{"compound": "trigonal Ti2CN", "space_group": "P3m1", "system": "Ti-site vanadium (site 6 of 6), 1/24 substitution", "method": "PBEsol", "DOS within ~0.4 eV of E_F [states/eV per atom]": 0.312, "near-E_F spin polarization [%]": 1.57, "maximum spin magnetic moment on a single atom [Bohr magnetons]": 0.809}
{"compound": "HgGa4As4S", "space_group": "Cm", "system": "neutral As vacancy (site 4 of 4), 30-atom cell, from the pure elements", "method": "r2SCAN", "energy of formation [eV]": 3.77}
{"compound": "(10-11)-oriented trigonal Ti2N surface", "space_group": "P-31m", "system": "12.9 Å thick", "method": "BEEF-vdW", "work function Φ [eV]": 3.21}
{"compound": "Sc8Bi3SbS4", "space_group": "Fmm2", "method": "r2SCAN", "mean nearest-neighbour (NN) distance of bismuth for a coordination number of 6 [Å]": 2.961}
{"compound": "Ni2Si", "space_group": "Pmmn", "system": "(010) surface, 5.6 Å film", "method": "rev-vdW-DF2", "work function Φ [eV]": 5.17, "observed": "Ni2Si (Pnma): work function = 4.94 eV"}
{"compound": "monoclinic TiBrClI", "space_group": "P2_1/m", "method": "rev-vdW-DF2", "enthalpy of formation [eV atom⁻¹]": -1.48}
{"compound": "(001)-oriented monoclinic RhPt2Pd8 surface", "space_group": "C2/m", "system": "17.7 Å thick", "method": "PET-OMat-S (machine-learned potential)", "E_surf [J/m2]": 1.78}
{"compound": "trigonal Pd2In3", "space_group": "P-3m1", "system": "point defect Nb(Pd), 8.33% Nb doping", "method": "r2SCAN", "DOS within ~0.4 eV of E_F [states/eV per atom]": 0.357}
{"compound": "MgZrRuRh", "space_group": "P4mm", "method": "MS-PBEl", "DOS within ~0.4 eV of E_F [states/eV per atom]": 0.457}
{"compound": "(100)-oriented orthorhombic Ta3WMo2 surface", "space_group": "Cmmm", "system": "4.6 Å thick", "method": "r²SCAN+SOC", "E_surf [J/m2]": 2.85}
{"compound": "(010)-oriented monoclinic Ru3Pt2Ag surface", "space_group": "Cm", "system": "5.4 Å thick", "method": "PBEsol", "DOS within ~0.2 eV of E_F [states/eV per atom]": 1.158}
{"compound": "trigonal Ti2W7", "space_group": "P-3m1", "system": "point defect Ta(W) (next to 4 Ti and 10 W), 1/28 substitution", "method": "HISS", "DOS within ~0.4 eV of E_F [states/eV per atom]": 0.581}